{"formula": "Lu₂ZrO₅", "sg": "C2/c", "xc": "G0W0 with spin-orbit coupling", "computed band gap [eV]": 6.44}
{"formula": "BiSbSe3", "sg": "Pnma", "xc": "HSE06+D3", "computed band gap [eV]": 1.18}
{"formula": "hexagonal barium titanate", "xc": "HSE06 hybrid DFT", "computed band gap [eV]": 3.36, "measured": "BaTiO3 (P4mm): band gap 3.3 eV (n-type)"}
{"formula": "Cu₂ZnSiTeSe₃", "sg": "P1", "xc": "HSE06 hybrid DFT", "computed band gap [eV]": 1.81}
{"formula": "Ba2ZnSb2", "sg": "Ibam", "xc": "r2SCAN meta-GGA", "computed band gap [eV]": 0.61}
{"formula": "rock salt magnesium selenide", "xc": "HSE06+D3", "computed band gap [eV]": 2.75, "measured": "MgSe (zinc blende, F-43m): band gap 4.05 eV (300 K)"}
{"formula": "Cs₂CdTe₂", "sg": "Ibam", "xc": "HSE06 hybrid DFT", "computed band gap [eV]": 2.73}
{"formula": "In₂Te₂S", "sg": "Imm2", "xc": "DD-r²SCANH with spin-orbit coupling", "computed band gap [eV]": 1.90}